formula & system & theory & remark & transition-state level, with the zero of energy at the separated reactants [eV] \\
\hline
a-SiO2 with an OH site density of 4.1 sites/nm² & reaction [C2F3O2]* + Hf(NMe2)4 → NMe2* + [C2F3O2]Hf(NMe2)3 (Hf(NMe2)4 = tetrakis(dimethylamido)hafnium) at a full inhibitor layer of CF3COOH (bound by CF3COOH + OH* → C2O2F3* + H2O; 3.4 per nm²), 1.45 nm² surface unit cell & ωB97M-V//r2SCAN+rVV10 & not checked against measurements; a higher saddle may lie on the way; from a constrained structure, not a true saddle; one patch of a glass that a learned potential made; the slab has a lower form & -0.78 \\